Computed values

| compound | space group | case | method | remark | result |
|---|---|---|---|---|---|
| amorphous TiSi2O6 | - | one He atom, at one cell's lowest site, centred 3.2 Å from the nearest atom of the undisturbed glass, closest contact He to O 3.20 Å | rev-vdW-DF2 on r2SCAN+rVV10 geometries | not checked against measurements; a learned potential made the glass | solution energy E_sol (gas-phase reference, negative = bound) -0.06 eV |
| platinum dialuminide | Fm-3m | Ca at the Al position | optB86b-vdW on r2SCAN geometries | not checked against measurements | solution energy of Ca relative to bulk Ca and bulk Al 0.98 eV |
| hafnium nitride | Fm-3m | V_Hf–Br complex, Br adjacent to 6 N and 4 Hf, including the cost of creating the vacancy, HBr as Br source with H2 as by-product, elemental reservoir for the removed Hf | r2SCAN meta-GGA | not checked against measurements | heat of solution without zero-point correction 6.84 eV; zero-point-corrected energy of solution ΔE_sol 6.85 eV |
| dititanium nitride | P42/mnm | Ca at the Ti position | PBEsol on r2SCAN geometries | not checked against measurements | solution energy of Ca relative to bulk Ca and bulk Ti 3.04 eV |
| an extra Y atom in organosilicate glass (SiCOH) with one methyl group to each Si | - | charge +1, Fermi level at mid-gap, mean over cells' lowest sites | r2SCAN+rVV10 on r2SCAN geometries | not checked against measurements; the glass is a bond-switching model | E_sol (ref. bulk Y) -0.91 eV; solution energy relative to a free Y atom -5.24 eV |
| titanium silicon carbide | P63/mmc | Zn at the Ti position, most stable of the symmetry-inequivalent sites | r2SCAN meta-GGA | not checked against measurements | solution energy of Zn relative to bulk Zn and bulk Ti 3.78 eV |
| AuAl2 | Fm-3m | La on Au's site, rich limits set by the pure elements or spontaneous vacancies, ignoring other compounds | PBEsol on r2SCAN geometries | not checked against measurements | defect formation energy of dissolved La, Au-rich chemical potentials, bulk La reference 3.56 eV; defect formation energy of dissolved La, Al-rich chemical potentials, bulk La reference 2.20 eV |
| additional rhodium atom in the amorphous Nb2O5 matrix | - | q = +1, E_F = E_g/2 above the VBM, average of the lowest-energy sites of all cells | PBEsol on r2SCAN geometries | not checked against measurements; a learned potential made the glass; the glass settled further in some cells | E_sol (ref. bulk Rh) 0.84 eV; solution energy relative to a free Rh atom -5.83 eV |